According to r²SCAN+rVV10, a surface Ir atom (bonded to 9 Ir, and to C of the adsorbate; 0.2 Å above the adsorbate-free surface's top heavy atom; one of 2 alike) beside reacted Cr(CO)6 (split into C4CrO4 (on Ir) and 2 × CO (on Ir)) on bare Ir(111) (coverage 0.98 per nm²) (remark: other products may be lower) has a lower end of the Ir–Ir bond-length range of 2.71 Å, a length of the longest iridium–iridium bond of 2.86 Å and a distance from surface Ir to the bonded C atom of the adsorbate of 1.84 Å.